At the DFT (r2SCAN) level, the (100) surface of vanadium ruthenium cobalt silicide (V₂RuCoSi₂) (space group Pmn2₁, orthorhombic) (7.4 Å thin film) shows an average DOS within approximately ±0.2 eV of the Fermi level of 0.727 states/eV per atom.
At the DFT (r2SCAN) level, a (010) film of PtNiSi2 (about 12 Å thick (on the ordered crystal's own axes), with Pd for the outermost Pt) shows an average DOS within approximately ±0.2 eV of the Fermi level of 0.430 states/eV per atom.
At the DFT-PBE level, the (010) surface of TaW2Mo2 (space group Fmm2) (9.1 Å film) shows an average DOS within approximately ±0.2 eV of the Fermi level of 0.798 states/eV per atom.
At the DFT (LDA) level, a two-dimensional crystal of PbTl₂GeTe₂ (space group R3m, rhombohedral) (1L) shows an average DOS within approximately ±0.2 eV of the Fermi level of 0.043 states/eV per atom.
According to DFT (LDA), the (100) surface of Ti-W compound TiW (space group P2₁/m, monoclinic) (10.9 Å thin film) has an average DOS within approximately ±0.2 eV of the Fermi level of 1.294 states/eV per atom.
According to DFT-PBEsol, B2 HfOs has an average DOS within approximately ±0.2 eV of the Fermi level of 0.144 states/eV per atom.
At the RPBE level, the (112̄0) surface of AlB2-type ZrB₂ (9.4 Å thin film) (remark: doubtful: the k-mesh, or the interpolation on it, may be too coarse) shows an average DOS within approximately ±0.2 eV of the Fermi level of 0.417 states/eV per atom.
According to DFT (r2SCAN), the (100) surface of CoNiGeSi (space group P2₁, monoclinic) (4.5 Å thin film) has an average DOS within approximately ±0.2 eV of the Fermi level of 0.645 states/eV per atom.
At the DFT (LDA) level, the (100) surface of calcium zinc germanide (CaZn₂Ge₂) (space group P4/nmm, tetragonal) (6.3 Å thin film) shows an average DOS within approximately ±0.2 eV of the Fermi level of 0.427 states/eV per atom.
According to DFT (r2SCAN), the (010) surface of Zr₄CN₃ (space group C2/m, monoclinic) (8.1 Å thin film) has an average DOS within approximately ±0.2 eV of the Fermi level of 0.395 states/eV per atom.
At the DFT (r2SCAN) level, the (110) surface of Fe-Co-Ni compound Fe₂CoNi (space group P4/mmm, tetragonal) (4.1 Å thin film) (remark: doubtful: the cells may differ in a second way, such as a distortion that only some of them made, so their differences needn't come from the stated change) shows an average DOS within approximately ±0.2 eV of the Fermi level of 0.482 states/eV per atom and a spin polarization near the Fermi level of -37.72 %.
According to DFT-PBE, the (001) surface of tetragonal rutile VO₂ (5.7 Å thin film) has an average DOS within approximately ±0.2 eV of the Fermi level of 0.494 states/eV per atom, a spin polarization near the Fermi level of 99.20 % and a largest local spin magnetic moment μ_spin of 1.122 μ_B.
According to SCAN, a slab cut parallel to the (100) plane of titanium silicide (TiSi) (≈10-Å-thick layer) has an average DOS within approximately ±0.2 eV of the Fermi level of 0.498 states/eV per atom.
According to DFT (LDA), the (001) surface of cobalt nickel silicide (Co₂NiSi₆) (space group Immm, orthorhombic) (16.8 Å thin film) has an average DOS within approximately ±0.2 eV of the Fermi level of 0.352 states/eV per atom.
At the DFT-PBEsol level, the (100) surface of SbVTe₄ (space group Pmn2₁, orthorhombic) (5.4 Å thin film) shows an average DOS within approximately ±0.2 eV of the Fermi level of 0.521 states/eV per atom.
According to DFT-PBE, the (001) surface of In (space group I4/mmm, tetragonal) (10.8 Å thin film) (remark: doubtful) has an average DOS within approximately ±0.2 eV of the Fermi level of 0.612 states/eV per atom.
At the DFT-PBE level, the (112̄0) surface of hexagonal MnNiGe (space group P6₃/mmc, hexagonal) (8.2 Å thin film) shows an average DOS within approximately ±0.2 eV of the Fermi level of 0.781 states/eV per atom, a spin polarization near the Fermi level of -33.58 % and a largest local spin magnetic moment μ_spin of 3.157 μ_B.
According to DFT (r2SCAN), the (110) surface of ScTaFeCo (space group P4mm) (6.5 Å film) has an average DOS within approximately ±0.2 eV of the Fermi level of 0.717 states/eV per atom and a largest local spin magnetic moment μ_spin of 2.110 μ_B.
According to r²SCAN+SOC, ThRhGa (space group P-62m) has an average DOS within approximately ±0.2 eV of the Fermi level of 0.589 states/eV per atom.
According to BLYP, the (110) surface of Nb-Fe-Zn compound NbFeZn₂ (space group P4/mmm, tetragonal) (7.7 Å thin film) has an average DOS within approximately ±0.2 eV of the Fermi level of 0.661 states/eV per atom, a spin polarization near the Fermi level of -23.25 % and a largest local spin magnetic moment μ_spin of 2.444 μ_B.
At the DFT-PBE level, the (001) surface of nickel tin antimonide (Ni₃Sn₂Sb₂) (space group C2/m, monoclinic) (10.4 Å thin film) (remark: doubtful: the k-mesh, or the interpolation on it, may be too coarse) shows an average DOS within approximately ±0.2 eV of the Fermi level of 0.532 states/eV per atom.
At the DFT (LDA) level, 1T-PtSSe (remark: doubtful) shows an average DOS within approximately ±0.2 eV of the Fermi level of 0.176 states/eV per atom.
According to DFT-PBEsol, the (100) surface of W-Mo compound WMo₅ (space group P2/m, monoclinic) (5.4 Å thin film) has an average DOS within approximately ±0.2 eV of the Fermi level of 1.224 states/eV per atom.
According to DFT (LDA), a sheet of PdWO4 (space group Cmmm) (2 layers) (remark: doubtful) has an average DOS within approximately ±0.2 eV of the Fermi level of 0.284 states/eV per atom.
According to DFT (LDA), a slab cut parallel to the (112̄0) plane of niobium nitride (NbN) (~9 Å thick, outermost Nb replaced by In) has an average DOS within approximately ±0.2 eV of the Fermi level of 0.309 states/eV per atom.
According to DFT (LDA), a slab cut parallel to the (112̄0) plane of Zr (≈8-Å-thick layer) has an average DOS within approximately ±0.2 eV of the Fermi level of 1.253 states/eV per atom.
At the DFT (r2SCAN) level, the Hf-Pt-Cd compound Hf₄PtCd (space group C2/m, monoclinic) shows an average DOS within approximately ±0.2 eV of the Fermi level of 0.546 states/eV per atom.
According to DFT-PBEsol, a slab cut parallel to the (111) plane of Au (~12 Å thick, outermost Au replaced by Ag) (remark: doubtful) has an average DOS within approximately ±0.2 eV of the Fermi level of 0.288 states/eV per atom.
According to DFT-PBEsol, a slab cut parallel to the (110) plane of Li (~7 Å thick, outermost Li replaced by Ag) has an average DOS within approximately ±0.2 eV of the Fermi level of 0.336 states/eV per atom.
At the DFT-PBE level, the (010) surface of Ni₂GeSi (space group P2₁/m, monoclinic) (6.8 Å thin film) shows an average DOS within approximately ±0.2 eV of the Fermi level of 0.451 states/eV per atom.
According to DFT-PBE, a slab cut parallel to the (0001) plane of Al-Ni compound Al₃Ni₂ (~10 Å thick, outermost Al replaced by Pt) has an average DOS within approximately ±0.2 eV of the Fermi level of 0.523 states/eV per atom.
At the DFT (r2SCAN) level, the (001) surface of Au-In-Sn compound AuInSn (space group C2/m, monoclinic) (17.4 Å thin film) shows an average DOS within approximately ±0.2 eV of the Fermi level of 0.390 states/eV per atom.